Calculated properties

Within DFT-r2SCAN, Ca2PdO4 in Pbam (at 300 K) is found to have a third-order force as a percentage of the second-order force for classical thermal displacements of 15, a four-phonon share of heat-carrying phonon scattering in per cent of 6 and a tunnelling contribution as a percentage of thermal conductivity of 2.

scheelite-type KReO4 was studied in DFT-r2SCAN, where its average phonon frequency of the K atoms equals 124 1/cm, its average phonon frequency of the Re atoms equals 190 1/cm and its average phonon frequency of the O atoms equals 459 1/cm.